First-principles data

rhombohedral Mg2CrV3O8 (space group R-3) | r2SCAN+U | mean net atomic charge of Mg from Bader analysis 1.75 e | mean net atomic charge of Cr from Bader analysis 1.85 e | mean net atomic charge of V from Bader analysis 1.93 e | mean net atomic charge of O from Bader analysis -1.39 e
monoclinic CsV3O(PO4)(P2O7)2 (space group Cm) | r2SCAN+U | heat of formation -2.51 eV per atom
AuPS4 (space group P-1) | r2SCAN+rVV10 | K/μ 1.91 | longitudinal sound velocity v_L 2.59 km s⁻¹ | transverse wave speed c_T 1.44 km s⁻¹ | average elastic wave velocity v_m 1.60 km s⁻¹ | Debye temperature (Θ_D) 162 K | minimum lattice thermal conductivity 0.35 W/(m K)
rhombohedral Sc3MgPd4 (space group R-3m) | r2SCAN | plasma energy 5.63 eV | RMS Fermi velocity 6.11 ×10⁵ m/s | product of resistivity and mean free path 9.90 ×10⁻¹⁶ Ω m² | ħω_p,min 5.62 eV | largest principal plasma frequency 5.65 eV | ρλ product along the best axis 9.88 ×10⁻¹⁶ Ω m²
tetragonal Ta5GaB2 (space group I4/mcm) | r2SCAN | B–B nearest-neighbor distance 2.12 angstrom | shortest Ta–B bond length 2.41 angstrom | shortest Ta–Ga bond length 2.68 angstrom
MnAl2I4Br4 (space group C2/m) | HSE06 | calculated energy band gap 3.90 eV
CrFeB2 (space group Pmc21) | r2SCAN | Cr 3d partial density of states at the Fermi level per eV per Cr atom 0.96 | Fe 3d partial density of states at the Fermi level per eV per Fe atom 0.53 | B 2p partial density of states at the Fermi level per eV per B atom 0.079
tetragonal Ho2Au2In (space group P4/mbm) | r2SCAN | ρλ product along the least favorable axis 28.3 ×10⁻¹⁶ Ω m²